| formula | symmetry | case | theory | remark | energy measured from that of the P-3m1 ordering with an unlike-pair fraction of 25% [meV atom⁻¹] |
|---|---|---|---|---|---|
| ordered Ta0.5Nb0.5N | No. 187 | P-6m2 ordering, 25% unlike pairs | GGA-PBE | doubtful: it includes the strain energy of another functional's geometry | 0.370 |